Simulation summary

* tetragonal Cr₄FeGaSi₂ in I4/mcm, No. 140: GGA-PBEsol magnetic moment per atom 0.31 μ_B/atom